Q: What does DD-PBE0 on HSE06 geometries give for Si-site Nb (Nb_Si) in alpha-quartz SiO2 (charge 0, spin 1/2, about C2 symmetry, nucleus: Si with 4 O at 1.60 to 1.62 Å, 3.22 Å from the atom with the most spin, mean of 2 alike)?
A: The net spin within the atom's Voronoi cell is 0.002 electrons.